Simulation summary

crystal & symmetry & case & method & remark & bulk modulus B$_0$ [GPa] & experiment \\
\hline
rhombohedral GaAuBi$_2$ & R3m & - & HSE & - & 44 & - \\
hexagonal CaAlSbO & P6$_3$mc & - & GGA-PBEsol & - & 57 & - \\
tetragonal AgIn$_2$AsS$_2$ & I-4m2 & - & DFT-LDA & - & 66 & - \\
CsCl-type CsI & Pm-3m & at a pressure of 0.5 GPa & PET-OMAD-S (machine-learned potential) & - & 15 & CsI (cesium chloride, Pm-3m) at ambient pressure: bulk modulus = 12.9 GPa (single crystal, from stiffness constants) \\
rhombohedral Mg$_3$BeS$_4$ & R-3m & - & GGA-PBEsol & - & 85 & - \\
Ca2CuSi & Fm-3m & - & HSE & - & 47 & - \\
Y3InO & Pm-3m & - & SG4 & - & 88 & - \\
orthorhombic CoAsTe & Pmn2$_1$ & - & SevenNet-0 (machine-learned potential) & - & 94 & - \\
tetragonal Pd$_3$CuGa$_2$ & P4/mmm & - & HSE12s & doubtful: the cell is unstable against strain in DFT & 150 & - \\
rhombohedral RbBrCl$_2$ & R-3m & - & HISS & - & 11 & - \\
orthorhombic Pt$_2$Pd$_2$Zn & Immm & - & GGA-PBEsol & - & 219 & - \\
hexagonal LaTlSe$_2$ & P6$_3$/mmc & - & PET-OMAD-S (machine-learned potential) & - & 36 & - \\
trigonal Sn$_2$GePb$_9$ & P3m1 & - & DFT-LDA & - & 38 & - \\
Sc2WC2 & C2/c & - & MACE-MPA-0 (machine-learned potential) & - & 162 & - \\
monoclinic HfMo$_2$PtS$_8$ & C2/m & - & SevenNet-0 (machine-learned potential) & - & 41 & - \\
La2AsTe & P4/mmm & - & PET-OMAD-S (machine-learned potential) & - & 67 & - \\
tetragonal Sc$_3$Rh$_2$Zn & P4/mmm & - & GGA-PBEsol & - & 120 & - \\
LaZnSi & I41md & - & MACE-MPA-0 (machine-learned potential) & - & 67 & - \\
orthorhombic PtAgCu$_2$ & Cmmm & - & PET-OMat-S (machine-learned potential) & - & 152 & - \\
orthorhombic Ca$_2$Pd$_2$Si & Immm & - & PET-OMAD-S (machine-learned potential) & - & 73 & - \\
tetragonal GeSiS$_4$ & I-4 & - & GGA-PBEsol & - & 24 & - \\
MgNi2In & P4/mmm & - & PET-OMat-S (machine-learned potential) & - & 107 & - \\
hexagonal MgScRu & P-62m & - & MACE-MPA-0 (machine-learned potential) & - & 103 & - \\
orthorhombic La$_2$PtGa & Amm2 & - & GGA-PBEsol & - & 71 & - \\